DFT results

crystal; space group; system; theory; remark; result; expt.
Mn2PtCo; No. 12; at 7.5 GPa; WC; -; "density of states within about 0.2 eV of the Fermi level 1.412 states/eV per atom; mean Fermi velocity 2.718 10⁵ m/s"; -
SnO2; No. 61; -; HSE; -; calculated band gap 2.9 eV; SnO2 (P42/mnm): band gap = 3.6 eV (0 K)
ScInAlN3; No. 164; -; PET-OMAD-S (machine-learned potential); -; "elastic constant C44 121.3 GPa; Poisson's ratio (Hill average) 0.223; longitudinal speed of sound in a polycrystal 8.029 km/s; transverse speed of sound in a polycrystal 4.794 km/s; elastic Debye temperature 718.0 K"; -
In2BP3; No. 156; -; PET-OMAD-S (machine-learned potential); -; bulk modulus 75 GPa; -
HfSnS4; No. 65; -; GGA-PBEsol; -; volume 23 Å³ per atom; -
BaTiO3; No. 20; +0.5% uniaxial strain along [001]; rigid-ion Morse (force field); doubtful; "energy relative to the unstrained cell 0.287 meV/atom; uniaxial stress, positive in tension 1.381 GPa"; -
corundum-type In2O3; No. 167; +3% uniaxial strain along [0001], other dimensions held; GGA-PBEsol; -; uniaxial stress, positive in tension 6.147 GPa; -
TiSiC2; R3m; +2% biaxial strain in the (0001) plane; PET-MAD-S 1.6+D3(BJ) (machine-learned potential); -; volume 12 Å³ per atom; -
VAsCl; No. 38; -2.4% uniaxial strain along [001], other dimensions held; PBE+D3(BJ); -; net moment 0.0 μB per atom; -
Sn2PtS6; No. 164; -; PBE+D3(BJ); doubtful; hole mass (harmonic mean over directions) 1.612 m_e; -
TaVN2; Amm2; +0.8% biaxial strain in the (001) plane; PET-OMat-S (machine-learned potential); -; volume 10 Å³ per atom; -
ZrN; No. 194; -1.5% biaxial strain in the (0001) plane; LDA; doubtful; mean Fermi velocity 4.716 10⁵ m/s; -